{"formula": "bare Ru(0001) substrate", "case": "ordered monolayer of the phosphonic acid C6H6F9O3P (R-PO(OH)2 → RPO3H* + ½ H2, R = 1H,1H,2H,2H-perfluorohexyl), 2.27 molecules per nm², 1 per cell", "xc": "BEEF-vdW on rev-vdW-DF2 geometries", "remark": "not checked against measurements", "per-molecule reaction energy ΔEr (from the uncoated surface and gaseous reactant, ΔEr < 0 favorable) [eV]": -1.56, "substrate work function before coating [eV]": 5.23}
{"formula": "interstitial oxygen in amorphous indium gallium zinc oxide (In:Ga:Zn = 1:4:1)", "case": "at a site where it rests at charge 0 as a peroxide ion, with O bonded to Ga at 1.94 Å, In at 2.22 Å, and O bonded to Ga at 1.93 Å, Ga at 2.27 Å", "xc": "r2SCAN meta-GGA", "remark": "a learned potential made the glass; not checked against measurements, and a related check on crystals missed; a single hole may be bound too weakly; one site in one model; a lower form of another sort isn't counted", "effective two-electron correlation energy (U_eff) [eV]": -0.39}